DFT results

We ran PET-OMAD-S+D3(BJ) (machine-learned potential) on BiSbSc2Te6 (Cm, #8) and found that its wavenumber of the lowest-lying optical phonon at the Brillouin zone centre (negative if imaginary) is 38.76 1/cm.

We ran vdW-DF2 on the (10-10) surface of Rb2NaP (P63/mmc) (18.2 Å film) (remark: doubtful: it includes the strain energy of another functional's geometry) and found that its specific surface energy is 0.4 J m⁻².

We ran r²SCAN on a Nb atom occupying a Ti lattice site in O4SiTi (F-43m, #216) (sublattice concentration 1/4) and found that its net spin magnetization integrated over the cell is 0.999 μB and its maximum spin magnetic moment on a single atom is 0.582 μB.

We ran r2SCAN+SOC on PdTiZr (P4/mmm, #123) and found that its density of states within about 0.4 eV of the Fermi energy is 0.718 states/eV per atom.

We ran HSE on a neutral Mg interstitial in MgCdZn3O5 (Cm) (30-atom cell, from the pure elements) (remark: doubtful: it includes the strain energy of another functional's geometry) and found that its defect formation energy is 0.9 eV.

We ran r2SCAN+SOC on an Ag atom occupying a Pd lattice site in In6Pd4Sr (I-42m, #121) (sublattice concentration 1/12) (remark: doubtful: it includes the strain energy of another functional's geometry) and found that its substitutional energy is 1.0 eV.

We ran r2SCAN+rVV10 on a Mo2NiRu3(11-20) slab (P3m1, #156) (6.8 Å thick) and found that its WF is 4.3 eV.

We ran HSE on a Co3Ga2Ge2(100) slab (Immm, #71) (5.8 Å thick) and found that its calculated band-gap energy is 0.0 eV.

We ran GGA-PBEsol on a Fe atom occupying a Co lattice site in Al8CoCuRu6 (P4/mmm, #123) (sublattice concentration 1/4) and found that its length of lattice vector a is 4.175 Å, its lattice constant c is 11.90 Å, its average distance from the dopant site to its 8 nearest neighbors is 2.600 Å and its relative change in volume per atom is 0.229 %.

We ran GGA-PBEsol on a neutral Mg vacancy (site 1 of 2) in Mg4AgIn5 (P4/mmm) (40-atom cell, from the pure elements) and found that its defect formation energy is 0.6 eV.

We ran GGA-PBEsol on a CrPt5(110) slab (P4/mmm, #123) (5.7 Å thick) (remark: doubtful) and found that its calculated band-gap energy is 0.0 eV.

When O5S2Sm2Ti2 (I4/mmm, #139) is calculated with GGA-PBEsol, the density of states within about 0.4 eV of the Fermi energy is 1.224 states/eV per atom, the spin polarisation of the electronic states near the Fermi level is 97.90 % and the maximum spin magnetic moment on a single atom is 5.061 μB.

When a neutral La-on-Ba antisite in BaLa2Se3 (P-3m1, #164) (relative to the pure elements, supercell of 24 atoms) is calculated with r2SCAN+D4, the defect formation energy is 0.4 eV.

We ran vdW-DF-C09 on a Pd atom occupying a Cu lattice site in Al3Cu2 (P-3m1, #164) (sublattice concentration 1/12) and found that its density of states within about 0.4 eV of the Fermi energy is 0.263 states/eV per atom.

When S substituting for Se (3-fold site) in a sheet of Bi2Se2Te (7.14% S) is calculated with r2SCAN+D4 (remark: doubtful), the EA is 4.4 eV.

We ran HISS on kaliochalcite (Cu2H3KO10S2) and found that its calculated E_LUMO − E_HOMO is 5.050 eV and its maximum spin magnetic moment on a single atom is 0.824 μB.

When CeOs2Si2 (I4/mmm) is calculated with SevenNet-0 (machine-learned potential), the cell volume per atom is 17 Å³ per atom.

When ordered Hf0.2Zr0.8N (I4/mmm, #139) is calculated with mBEEF, the density of states within about 0.4 eV of the Fermi energy is 0.315 states/eV per atom.

We ran r²SCAN on BeHg3S3Te (Amm2, #38) (remark: doubtful) and found that its calculated band-gap energy is 0.3 eV.

When a Zn atom occupying a Mn lattice site in Al12Mn (Im-3, #204) (sublattice concentration 1/4) is calculated with r2SCAN+rVV10, the density of states within about 0.4 eV of the Fermi energy is 0.336 states/eV per atom.

When Tl substituting for Ge (site 1 of 3) in BaGe2 (Pnma) (1 in 32) is calculated with r²SCAN, the length of lattice vector a is 9.138 Å, the length of lattice vector b is 6.869 Å, the lattice constant c is 11.77 Å, the average distance from the dopant site to its 3 nearest neighbors is 2.887 Å and the relative change in volume per atom is 0.486 %.

When a Co atom occupying a Cu lattice site (next to 1 Cu and 11 Pd) in Cu3Pd8 (C2/m, #12) (sublattice concentration 1/9) is calculated with MS-PBEl, the density of states within about 0.4 eV of the Fermi energy is 1.080 states/eV per atom, the spin polarisation of the electronic states near the Fermi level is -11.91 %, the net spin magnetization integrated over the cell is 6.72 μB and the maximum spin magnetic moment on a single atom is 2.329 μB.

When the (001) surface of FeRhS4 (P21/c) (11.0 Å film) is calculated with GGA-PBEsol, the specific surface energy is 0.8 J m⁻².

We ran HSE12 on a Cu5Rh(10-10) slab (R32, #155) (3.8 Å thick) and found that its calculated band-gap energy is 0.0 eV.